TASK predicts that C on O's site with added H near the interface of amorphous SiO2 on amorphous InGaZnO4 (model 2) (3.7 Å into the amorphous InGaZnO4 from interface 1) (remark: one site in one model; a metastable level in HSE06; the glass itself may hold the carrier; includes a wider rearrangement of the stack; the same calculation in HSE06 missed its lab check) has a +1/0 CTL referenced to the VBM of amorphous InGaZnO₄ of 1.73 eV and a 0/-1 CTL referenced to the VBM of amorphous InGaZnO₄ of 0.88 eV.